Calculated properties

SevenNet-l3i5 (machine-learned potential) run on Y2NiPtGa4Al8 in No. 139 finished: Hill shear modulus = 27.67 GPa, Hill Young's modulus E_H = 75.84 GPa, C11 = 130.4 GPa, C12 = 79.16 GPa, C13 = 80.78 GPa, C33 = 135.6 GPa
PET-OMat-S (machine-learned potential) run on Zr2IrPd3Si4 in No. 115 finished: Hill shear modulus = 49.70 GPa, Hill Young's modulus E_H = 135.6 GPa, C11 = 228.6 GPa, C12 = 146.0 GPa, C13 = 135.1 GPa, C33 = 213.3 GPa
r2SCAN run on ordered In0.5Al0.5S in No. 8, constrained to the InAlSe2 lattice finished: Hill shear modulus = 10.26 GPa, Hill Young's modulus E_H = 21.93 GPa, Poisson's ratio ν_H in the Hill approximation = 0.069, longitudinal sound velocity v_l (polycrystalline) = 2.677 km s⁻¹, aggregate shear-wave velocity V_S = 1.821 km s⁻¹
PET-MAD-S 1.6 (machine-learned potential) run on ordered Mg0.5Cd0.5SiAs2 in No. 39 finished: Hill shear modulus = 28.53 GPa, Hill Young's modulus E_H = 73.56 GPa, highest Gamma-point phonon wavenumber of the calculated cell = 404.3 cm⁻¹, total energy with respect to the I-4-ordered phase = 43.27 meV per atom, Poisson's ratio ν_H in the Hill approximation = 0.289, longitudinal sound velocity v_l (polycrystalline) = 4.745 km s⁻¹